formula	symmetry	system	method	remark	surface formation energy [J m⁻²]	measured
hexagonal close-packed Al(10-10) surface	-	9.8 Å thin film	revPBE+D3(BJ)	-	1.5	Al (Fm-3m): mean surface energy 0.98 J/m²
GeSnO4	Cmmm	(100) surface, 9.8 Å film	GGA-PBE	-	1.0	-
rutile TiO2	P42/mnm	(001) surface, 5.8 Å film	LDA	-	1.4	TiO2 (rutile, P42/mnm): mean surface energy 2.2 J/m² (surface enthalpy)
N5NbTi2Zr2(100) surface	C2/m	13.4 Å thin film	MACE-MPA-0 (machine-learned potential)	-	2.4	-
β-GaN(110) surface	-	11.3 Å thin film	WC	doubtful: it includes the strain energy of another functional's geometry	2.0	-
HgMgTe3Zn(100) surface	Imm2	6.7 Å thin film	GGA-PBEsol	-	0.3	-
CuSi2Zr(100) surface	P4/nmm	5.5 Å thin film	WC	doubtful: it includes the strain energy of another functional's geometry	2.2	-
O4SiSn(100) surface	Pmn21	8.9 Å thin film	GGA-PBE	doubtful: it includes the strain energy of another functional's geometry	1.0	-
AuGa(001) surface	Pnma	9.4 Å thin film	PBEsol+D3	doubtful: it includes the strain energy of another functional's geometry	1.5	-
As2Ga3Sb(100) surface	I-4m2	4.1 Å thin film	PET-MAD-S 1.6 (machine-learned potential)	-	0.5	-
AlZr2(101) surface	I4/mcm	8.5 Å thin film	r²SCAN	-	1.8	-
LiNbO3-type LiO3Ta(11-20) surface	-	5.2 Å thin film	SevenNet-l3i5 (machine-learned potential)	-	0.9	-
gamma-CuTi(001) surface	-	17.5 Å thin film	PET-OMAD-S (machine-learned potential)	-	2.6	-
rock salt NY(001) surface	-	12.1 Å thin film	BLYP	doubtful: it includes the strain energy of another functional's geometry	0.9	-
Ga2Li2SSe3(010) surface	Cm	5.9 Å thin film	GGA-PBEsol	-	0.3	-
hexagonal CrSi2(0001) surface	-	10.6 Å thin film	GGA-PBE	doubtful	1.9	-